Computed values

When the (60-61) twin boundary in WC-type TaN is calculated with DFT-r2SCAN (remark: not checked against measurements; a lower structure may exist), the work of decohesion to relaxed, pristine free surfaces is 4.47 J/m².